Computed values

Q: What does RPBE//rev-vdW-DF2 give for the reaction Co(cyclo[CCHCHCHCH])* → Co* + cyclo[CCHCHCHCH]* on Co/Si-terminated CoSi(100) (remark: no saddle was found on the path)?
A: The energy of the proposed path's top above the adsorbed reactant is 1.76 eV.

Q: What does r2SCAN+rVV10//rev-vdW-DF2 give for the reaction Mo(CH3)* → Mo* + CH3* on Mo(321) (remark: the same calculation in rev-vdW-DF2 missed its lab check; no saddle, as the path falls straight to the products)?
A: The energy of the proposed path's top above the adsorbed reactant is 0.08 eV.

Q: What does RPBE//rev-vdW-DF2 give for the SiH3F* → SiH2F* + H* step on the Si-terminated RhSi(011) slab (MnP prototype, axes b < a < c) (remark: no saddle was found on the path)?
A: The energy of the proposed path's top above the adsorbed reactant is 0.23 eV and the energy of the proposed path's top relative to the gas-phase reactant is 0.11 eV.

Q: What does optB88-vdW//rev-vdW-DF2 give for the reaction Ru(cyclo[C(C(CH3)2)CHCHC(CH3)CHCH])(chd)* → Ru(chd)* + cyclo[C(C(CH3)2)CHCHC(CH3)CHCH]* on Ru(0001) (chd: 1,3-cyclohexadiene) (remark: the same calculation in rev-vdW-DF2 missed its lab check; a bond is so stretched that an adsorbate may be little more than its pieces; the path may not begin at the reactant's pose; no saddle was found on the path)?
A: The energy of the proposed path's top above the adsorbed reactant is 0.00 eV.

Q: What does r2SCAN+rVV10//rev-vdW-DF2 give for the reaction AlH2(Me-amd)* → AlH(Me-amd)* + H* on Al/Sc-terminated Al3Sc(111) (Me-amd: N,N'-dimethylacetamidinate) (remark: the same calculation in rev-vdW-DF2 missed its lab check; no saddle, as the path falls straight to the products; the top lies below the separated reactants or products)?
A: The energy of the proposed path's top above the adsorbed reactant is -0.14 eV and the energy of the proposed path's top relative to the gas-phase reactant is -1.71 eV.

Q: What does r2SCAN+rVV10//rev-vdW-DF2 give for the reaction Al(N(CH3)2)(EtCp)* → Al(N(CH3)2)* + (EtCp)* on Al/Ni-terminated NiAl(110) (remark: the same calculation in rev-vdW-DF2 missed its lab check; no saddle, as the path falls straight to the products)?
A: The energy of the proposed path's top above the adsorbed reactant is 1.01 eV.

Task: estimate the rev-vdW-DF2 result for the dissociation of adsorbed SiBr into adsorbed Br and adsorbed Si on the Si-terminated NbSi2(10-12) surface (remark: this method missed its lab check; no saddle, as the path falls straight to the products).
Answer: energy of the proposed path's top above the adsorbed reactant 0.52 eV

Task: estimate the optB88-vdW//rev-vdW-DF2 result for the fragmentation of surface-bound Mo((CH3)3CNH)(NH) into Mo(NH) and (CH3)3CNH adsorbates on Mo/N-terminated beta-Mo2N(001) (remark: the same calculation in rev-vdW-DF2 missed its lab check; no saddle was found on the path).
Answer: energy of the proposed path's top above the adsorbed reactant 1.16 eV

Q: What does RPBE//rev-vdW-DF2 give for the reaction SiH4* → SiH3* + H* on Si-terminated C54-TiSi2(111) precovered with 3.7 N(CH3)2 per nm² (1.36 nm² cell) (remark: an adsorbed state may be short-lived; it may split as it lands; the barrier may be far too high, as the top wasn't joined to the reactant; no saddle, as the path falls straight to the products; the reactant is unbound in this method, so this means little)?
A: The energy of the proposed path's top above the adsorbed reactant is 1.14 eV.

Task: estimate the r2SCAN+rVV10//rev-vdW-DF2 result for the reaction SiHCl* → SiH* + Cl* on Rh(211) (remark: the same calculation in rev-vdW-DF2 missed its lab check; no saddle, as the path falls straight to the products; the slab's lower magnetic state isn't used).
Answer: energy of the proposed path's top above the adsorbed reactant 0.08 eV

Task: estimate the RPBE//rev-vdW-DF2 result for the reaction Al(CH3CH(CH2)CH3)2* → Al(CH3CH(CH2)CH3)* + CH3CH(CH2)CH3* on Al-terminated Al3Ti(110) (remark: no saddle was found on the path).
Answer: energy of the proposed path's top above the adsorbed reactant 0.22 eV

Task: estimate the RPBE//rev-vdW-DF2 result for the reaction AlH3(N(CH3)3)* → AlH3* + N(CH3)3* on Al-terminated θ-CuAl2(001) precovered with 8.2 Cl per nm² (1.46 nm² cell) (remark: the surface itself rearranges; no saddle, and the path may rise further).
Answer: energy of the proposed path's top above the adsorbed reactant 0.81 eV

Task: estimate the r2SCAN+rVV10//rev-vdW-DF2 result for the elementary step IrH(PF3)4* + * → IrH(PF3)3* + PF3* on Ir(111) (remark: the same calculation in rev-vdW-DF2 missed its lab check; no saddle, as the path falls straight to the products; further bonds break past the saddle; the top lies below the separated reactants or products).
Answer: energy of the proposed path's top above the adsorbed reactant -0.15 eV and energy of the proposed path's top relative to the gas-phase reactant -1.12 eV

Task: estimate the rev-vdW-DF2 result for the reaction AlH2(CH3)* → AlH2* + CH3* on Al/Co-terminated CoAl(110) (remark: this method missed its lab check; no saddle, as the path falls straight to the products).
Answer: energy of the proposed path's top above the adsorbed reactant 1.09 eV and energy of the proposed path's top relative to the gas-phase reactant -2.60 eV

Q: What does r2SCAN+rVV10//rev-vdW-DF2 give for the reaction AlCpI2* → AlCpI* + I* on Al/Ir-terminated IrAl(110) (remark: the same calculation in rev-vdW-DF2 missed its lab check; no saddle was found on the path)?
A: The energy of the proposed path's top above the adsorbed reactant is 0.30 eV and the energy of the proposed path's top relative to the gas-phase reactant is -3.80 eV.

Q: What does RPBE//rev-vdW-DF2 give for the reaction Ta(N(CH3)2)4(NH)* → Ta(N(CH3)2)3(NH)* + N(CH3)2* on N-terminated ε-TaN(10-11) (remark: no saddle, as the path falls straight to the products)?
A: The energy of the proposed path's top above the adsorbed reactant is 0.05 eV.